With r²SCAN+rVV10, we obtain for the reaction N (adatom) + Si (top layer) → N (top layer) + Si (adatom) (incorporation of an adatom) on bare Si(001)-(2×1) surface, biaxial strain −1.5% (2.29 nm² simulation cell) an average N adatom–substrate bond length of 1.65 Å and a mean bond length ⟨d(N–host)⟩ for N in the first surface layer of 1.80 Å.